Calculated properties

Within r2SCAN, a neutral Zn vacancy (next to 3 S and 1 Se) in CdZn3S3Se in Pma2, orthorhombic (32-atom cell) (remark: doubtful: the moment doesn't fit the electron count, so bands are partly filled on this k-mesh) is found to have a net spin magnetic moment per cell of 0.894 μB and a maximum atom-resolved spin moment of 0.234 μB. Within PBEsol, the (100) facet of scandium titanium antimonide Sc4TiSb5 in I4/mmm, tetragonal (8.1 Å film) is found to have a DOS near E_F (about ±0.2 eV) of 0.580 states/eV per atom. Within r2SCAN, a neutral N interstitial in Co2PtNi in P4/mmm (32-atom cell) is found to have a greatest distance moved by any host atom of 0.126 Å. the aluminum gallium telluride AlGaTe5 in Cmc2_1, orthorhombic was studied in HSE06, where its theoretical band gap E_g equals 1.31 eV. a (0001)-oriented Zr3NO surface in R-3, rhombohedral (20.8 Å film) was studied in PBEsol, where its DOS near E_F (about ±0.2 eV) equals 0.555 states/eV per atom. Within HSE06, a neutral Sn vacancy in La3RhIn3Sn2 in P31m (27-atom cell, from the pure elements) (remark: doubtful: it includes the strain energy of another functional's geometry) is found to have a ΔE_f of 1.97 eV. Within r2SCAN, the Sc-Hf-Ir compound ScHfIr2 in Cmmm, orthorhombic is found to have a unit cell dimension a of 4.415 Å, a b-axis length of 4.420 Å, a cell parameter along the c axis of 6.994 Å, a ρ of 14.79 g/cm³, an average nearest-neighbor distance ⟨d_NN⟩ of 2.806 Å and a mean Hf–neighbor distance (14 nearest neighbors) of 2.990 Å. A neutral Pd vacancy in Pd-Ga-Al compound Pd6Ga8Al in R-3, rhombohedral (30-atom cell, from the pure elements) was studied in HSE06 (remark: doubtful: it includes the strain energy of another functional's geometry), where its ΔE_f equals 2.20 eV.